| Formula | Symmetry | Theory | Remark | Calculated binding energy of the exciton that the optical gap counts [eV] |
|---|---|---|---|---|
| Sc2GeSe4 | Fd-3m | the Wannier-Mott model (on r2SCAN's masses and permittivity) | by the Wannier-Mott model | 0.02 |
| orthorhombic LiInSnP2S | Pca21, no. 29 | the Wannier-Mott model (on r2SCAN's masses and permittivity) | by the Wannier-Mott model | 0.04 |
| rhombohedral LiInSe2 | R-3m, no. 166 | the Wannier-Mott model (on r2SCAN's masses and permittivity) | by the Wannier-Mott model | 0.06 |
| defect chalcopyrite ZnGa2Se4 | I-4, no. 82 | the Wannier-Mott model (on r2SCAN's masses and permittivity) | by the Wannier-Mott model | 0.03 |
| cubic ordered Mg0.25Cd0.75Te | P-43m, no. 215 | the Wannier-Mott model (on r2SCAN's masses and permittivity) | by the Wannier-Mott model | 0.03 |
| HgBeSe2 | I-42d | the Wannier-Mott model (on r2SCAN's masses and permittivity) | by the Wannier-Mott model | 0.02 |